- amorphous In-Ga-Zn-O (In:Ga:Zn = 1:1:4), O atom (bonded to 3 Zn at 1.87 to 1.94 Å), pristine, quenched model 2: LAK on r2SCAN geometries (remark: such values missed their lab check; a learned potential made the glass) ¹⁷O quadrupole coupling C_Q (eQV_zz/h) 4.08 MHz
- bixbyite In2O3 (Ia-3), Pb on In's site, on the 24d site with 6 O neighbours at a mean 2.19 Å: DD-RSH-CAM (remark: a further charge may be stable; this method missed its lab check) highest stable charge q 1 e, q_min (lowest stable charge state) 0.00 e
- gas-phase reaction e + HfF3(NH3) → NH3⁺ + HfF3 + 2e: r2SCAN-D4//ωB97X-D3(BJ) (remark: not checked against measurements) thermochemical threshold at 0 K 10.84 eV
- (2×2)-O/Ru(0001) (0.25 ML, hcp hollow), C atom (bonded to 3 H and N; one of 3 alike) of intact adsorbed AlH3(NMe3), coverage 0.99 × 10¹⁴ cm⁻²: r2SCAN on r2SCAN+rVV10 geometries (remark: at best metastable, as a reacted form is lower) initial-state Bader charge of C (no core hole) 0.30 e, full span of initial-state C 1s XPS shifts within the set of like atoms (highest − lowest) 0.25 eV
- bare Ge(100), with buckled dimers (p(2×2)), reaction HfCl3* → HfCl2* + Cl* (further dissociation; following HfCl4 → HfCl3* + Cl*; the grafted Hf is bonded to two Ge of the surface), 1.28 nm² cell: r2SCAN+rVV10 zero-point vibrational energy correction to the barrier height -0.01 eV
- clean Cu(111) vs. amorphous Al2O3 with 7.2 OH/nm², initial uptake of HfCl4 after the inhibitor 3-hexyne (100 Pa; a full layer wherever it stays), precursor pressure at the surface 10 Pa: transition-state theory on optB88-vdW//r2SCAN+rVV10 (no better than guessing on published processes) (remark: r2SCAN+rVV10 missed its lab check on sticking probabilities; first steps on ideal surfaces, not a film's selectivity; one patch of a glass that a learned potential made; the limits are for a further step that takes 1 s or no time; the slab has a lower form; this approach missed its lab check on selectivity; uptake on Al2O3 may be too high; uptake on Cu(111) is rough) lower bound on log10(r_uptake on Cu(111) / r_uptake on Al2O3) at 150 °C -8.1, lower bound on log10(r_uptake on Cu(111) / r_uptake on Al2O3) at 250 °C -9.6, lower bound on log10(r_uptake on Cu(111) / r_uptake on Al2O3) at 350 °C -10.6, orders of magnitude by which uptake on Cu(111) is faster than on Al2O3 at 150 °C, upper limit 0.0, orders of magnitude by which uptake on Cu(111) is faster than on Al2O3 at 250 °C, upper limit 0.0, orders of magnitude by which uptake on Cu(111) is faster than on Al2O3 at 350 °C, upper limit 0.0
- hexagonal TaSi2 (tantalum disilicide) (#180), dissolved Ru, rich limits from the elemental reference phases or the onset of spontaneous vacancy formation, neglecting secondary compound phases: optB86b-vdW on r2SCAN geometries (remark: the same calculation in r2SCAN missed its lab check; this route is in doubt) Q (V_Ta mechanism, equilibrium, Ta-rich, from the most stable site) 8.44 eV, equilibrium E_a for Ta-vacancy-assisted diffusion from the ground-state site, Si-rich 7.08 eV
- the aqueous cleavage of the Si-C bond of SiF3-CH2SiH3 (a cluster model of SiC or SiCO) by water, 3 further explicit waters, in pure water, associative path: LC-ωPBE-D3(BJ)/SMD//B3LYP-D4 (remark: this method missed its lab check) G(reactant complex) − G(separated reactants) at 25 °C 19.6 kJ mol⁻¹, activation free energy from the separated reactants to the first transition state (Si–O bond formation) at 25 °C 35.6 kJ mol⁻¹, relative free energy ΔG of the adduct IM1 at 25 °C (separated reactants taken as zero) 20.2 kJ mol⁻¹, relative Gibbs energy of TS2 (hydrogen transfer, 25 °C, separated reactants as zero) 23.5 kJ mol⁻¹, G(INT2, adduct) − G(separated reactants) at 25 °C 19.8 kJ mol⁻¹, Gibbs energy of the third transition state relative to the separated reactants (Si-C breaks and H transfer, 25 °C) 147.8 kJ/mol
- α-cristobalite SiO2(101) featuring 4.9 non-geminal silanols per nm², after Cl-for-OH exchange of 3.7 per nm², reaction OH(surface) + 1/2 Cl2(g) → Cl(surface) + 1/2 O2(g) + 1/2 H2(g), periodic surface cell, 1.63 nm² in area: HSE06//r2SCAN+rVV10 (remark: not checked against measurements) mean differential reaction energy over the range from zero to this coverage 1.82 eV
- step SiCl* + H* → HCl* + Si* on the (111) facet of Ni: RPBE//rev-vdW-DF2 (remark: not checked against measurements) reaction energy for separately adsorbed reactants and products 1.80 eV
- brookite TiO2(100) (Pbca, free-standing slab, 5 cation layers), Miller indices referred to a 9.2 × 5.4 × 5.1 Å cell, clean surface: PBEsol on r2SCAN+rVV10 geometries (remark: not checked against measurements; these methods wrongly put other TiO2 phases below rutile) energy above the bulk P42/mnm rutile phase 316.0 meV per cation, energy of the bulk counterpart above bulk rutile (P42/mnm) -41.9 meV per cation
- bare Co(0001), reaction aniline → C6H6N* + H* (by C-H scission), 0.84 nm² cell: rev-vdW-DF2//r2SCAN+rVV10 (remark: r2SCAN+rVV10 missed its lab check on barriers) transition-state energy relative to the adsorbed state 0.95 eV, ΔE_TS (vs. separated reactants) -0.86 eV
- Cu3Au-type TaIr3, crystal structure from r2SCAN: LAK + Boltzmann transport with a constant mean free path (remark: the same calculation in r2SCAN missed its lab check) ordinary R_H at 295 K (low-field limit, negative if electron-like) 0.337 ×10⁻¹⁰ m³/C
- pair of neutral Sr and Nb atoms in vacuum, lowest state found, E(AB) − E(A) − E(B): scalar-relativistic ωB97M-V (remark: not checked against measurements) V(r = 2.2 Å) 1.159 eV, V(r = 2.4 Å) 0.193 eV, V(r = 2.6 Å) -0.276 eV
- 4H-SiC (P63mc), vanadium (V, which isn't a vacancy) on Si's site next to interstitial H, 4H polytype, charge 0, Cs symmetry, local vibrational mode: the 2nd highest of 3, a bend or wag of H across its bond to C: PBEsol at r2SCAN's lattice harmonic frequency 1369 cm^-1
- oxygen vacancy in amorphous mixed In–Ga oxide, metal ratio In:Ga = 3:1, 180-atom model no. 3: r2SCAN + transition-state theory (remark: a learned potential made the glass; not checked against measurements) E_a(D) of the defect (q = +2, 100–400 °C) 1.31 eV, lg(D_0 / cm² s⁻¹), charge state +2, Arrhenius fit over 100–400 °C -1.0